Computed values

rMS-RPBEl gives PtPd2Al (Fmmm) a density of states N(E) averaged over approximately EF ± 0.4 eV of 0.586 states/eV per atom.
r2SCAN+D3(BJ) gives aluminium monotelluride (R-3m) an energy per atom referenced to the R3m structure of 1.87 meV atom⁻¹.
PET-MAD-S 1.6 (machine-learned potential) gives SrPbP (P4/nmm) (at a pressure of 1.5 GPa) an atomic volume of 29.2 Å³/atom.
PBEsol predicts that Ti5MoAl2C4 (P-3m1) has a bulk resistivity at room temperature of 35.1 micro-ohm cm.
PBEsol gives MgScTi (P3m1) a density of states N(E) averaged over approximately EF ± 0.2 eV of 1.072 states/eV per atom, a mean Fermi speed of 1.615 10⁵ m/s, a polycrystalline shear modulus in the Voigt-Reuss-Hill approximation of 32.74 GPa, a Young's modulus (Voigt–Reuss–Hill average) of 83.51 GPa, a C11 of 113.4 GPa and a C12 of 51.57 GPa.
PET-OMat-S (machine-learned potential) gives TaCr2SiC4 (P3m1) (at a pressure of 4.5 GPa) a minimum optical phonon frequency ω_min at the Γ point (imaginary modes negative) of 72.76 cm^-1.
HSE06 gives beta-Mg2P2O7 (C2/m) a theoretical band gap of 7.54 eV.
r2SCANh+SOC predicts that GaAl4BAs6 (Cm) has a theoretical band gap of 1.39 eV.
PET-OMat-S (machine-learned potential) gives Co8SiGe (P4/m) a bulk modulus of 173 GPa.
SCAN gives KNa2P (Pmmn) (ε_biax = +1.5% in the (001) plane, all other strains zero) a theoretical band gap of 0.65 eV.
mBEEF gives SnPb3Se3Te (R3m) (remark: doubtful) a reciprocal of the direction-averaged inverse hole effective mass of 0.471 m_e.
rVV10 gives TaVMoS6 (P3m1) a density of states N(E) averaged over approximately EF ± 0.2 eV of 0.442 states/eV per atom, a spin polarisation of the electronic states near the Fermi level of -28.30 %, a polycrystalline shear modulus in the Voigt-Reuss-Hill approximation of 31.10 GPa, a Young's modulus (Voigt–Reuss–Hill average) of 78.31 GPa, a C11 of 186.4 GPa and a C12 of 58.85 GPa.
HSE12 gives FeTaTe3 (P21/m) a theoretical band gap of 0.00 eV.
PBEsol predicts that Mo4Pt (R-3m) has an atomic volume of 15.3 Å³/atom.
PBEsol predicts that Cu2GeS2Se (Imm2) (-0.5% biaxial strain parallel to (001)) (remark: without LO-TO splitting) has a highest-frequency Γ mode without LO–TO splitting of 380 cm^-1.
CHGNet 0.3.0 (machine-learned potential) gives La2NiP2 (I4/mmm) (+3% biaxial strain parallel to (100)) an energy difference ΔE with respect to the unstrained lattice of 15.28 meV atom⁻¹ and a mean biaxial stress (tension positive) of 3.086 GPa.
PET-OMat-S (machine-learned potential) gives SrCa2Cu (P4mm) a bulk modulus of 20 GPa.
LDA predicts that TaNbCN (P63mc) has an atomic volume of 10.8 Å³/atom.
WC gives Si2GeSn (P3m1) (-1% biaxial strain parallel to (10-10)) a density of states N(E) averaged over approximately EF ± 0.2 eV of 0.132 states/eV per atom, an energy difference ΔE with respect to the unstrained lattice of 2.137 meV atom⁻¹ and a mean biaxial stress (tension positive) of -1.428 GPa.
r2SCAN predicts that La2Co5PtAl4 (Cmmm) (remark: doubtful: the cell and its end members may not have kept one structure) has a ΔH_mix relative to LaPt3Al2 (P6/mmm) and LaCo3Al2 (P6/mmm) of -11.30 meV atom⁻¹.
PBEsol+D3(BJ) predicts that Cu2GeS2Te (Cm) (remark: doubtful: the gap is so narrow that the bands may be crossed or inverted) has a theoretical band gap of 0.12 eV.
HSE06 gives ottemannite Sn2S3 (Pnma) (-1% biaxial strain in the (001) plane) a theoretical minimum direct energy gap of 1.374 eV.
HSE06 gives distrontium silicate (P21/m) a theoretical band gap of 6.21 eV.
PBEsol+U+SOC predicts that Gd2In (P63/mmc) has a net magnetization of 5.05 μ_B/atom.